Simulation summary

Formula & Space group & Case & Theory & vF (Fermi-surface average) [×10⁵ m/s] \\
\hline
C15 ZrMo2 & - & r2SCAN structure & r2SCAN + SOC & 6.32 \\
ScNiSn & P-62m, hexagonal & r2SCAN structure & DFT (PBEsol) & 4.54 \\
NbRhSi & Pnma, orthorhombic & r2SCAN structure, axes b < a < c & DFT (r2SCAN) & 3.17 \\
LaZn2Al2 & I4/mmm & r2SCAN structure & hybrid DFT (HSE06) & 9.17 \\
NbNiB2 & Pnma, orthorhombic & r2SCAN structure, axes b < a < c & LAK & 3.99 \\
Nb3Si2 & P4/mbm, tetragonal & r2SCAN structure & LAK & 4.49 \\
HfSb2 & P4/nmm, tetragonal & r2SCAN structure & DFT (r2SCAN) & 7.35 \\
CrB-type SrGe & Cmcm & r2SCAN structure, axes c < a < b & DFT (PBEsol) & 5.28 \\
C15 TaV2 & Fd-3m & r2SCAN structure & r2SCAN + SOC & 2.12 \\
CaPtGe & Pnma, orthorhombic & r2SCAN structure, axes b < a < c & DFT (r2SCAN) & 5.95 \\
Y2Ni3Si5 & Ibam & r2SCAN structure, axes c < a < b & DFT (r2SCAN) & 5.51 \\
ZrNi2Si2 & I4/mmm, tetragonal & r2SCAN structure & hybrid DFT (HSE06) & 7.44 \\